Simulation summary

Ba2MgB2S6 in R-3m by HSE06, of the electrons alone, at long wavelengths -> n_max − n_min 0.348, RI 2.148
Cs3HgBr5 in I4/mcm by r2SCAN, of the electrons alone, at long wavelengths -> n_max − n_min 0.023, RI 1.752
BaCd2I2Br4 in I4/mmm by r2SCAN, of the electrons alone, at long wavelengths -> n_max − n_min 0.041, RI 2.076
Cs3LaCl6 in Fm-3m by r2SCAN, of the electrons alone, at long wavelengths -> n_max − n_min 0.000, RI 1.540
YBi2O3Cl3 in Pmmn by r2SCAN, of the electrons alone, at long wavelengths -> n_max − n_min 0.209, RI 2.199
tetragonal CsPb2Br5 in I4/mcm by r2SCAN, of the electrons alone, at long wavelengths -> n_max − n_min 0.274, RI 2.107
CsLuO2 in P63/mmc by HSE06, of the electrons alone, at long wavelengths -> n_max − n_min 0.037, RI 1.927
LiTl2YCl6 in Fm-3m by r2SCAN, of the electrons alone, at long wavelengths -> n_max − n_min 0.000, RI 1.870
Ba2SeCl2 in I4/mmm by r2SCAN, of the electrons alone -> n_max − n_min 0.048, RI 2.117
HgAlS2 in P21/c by r2SCAN, of the electrons alone, at long wavelengths -> n_max − n_min 0.310, RI 2.487
PdGeS in P213 by r2SCAN, of the electrons alone, at long wavelengths -> n_max − n_min 0.000, RI 5.007
Zr2N2Se in P-3m1 by HSE06+D3, of the electrons alone, at long wavelengths -> n_max − n_min 0.048, RI 2.963